First-principles data

| crystal | space group | method | hyperbolic window width ΔE [eV] | metric chroma (C*) | perceptual lightness L* | colour coordinate a* | b* value | minimum plasma frequency over polarization directions [eV] |
|---|---|---|---|---|---|---|---|---|
| TaScC2 | #166 | DFT-r2SCAN | 0.00 | 3 | 72 | 0.00 | 3 | 3.56 |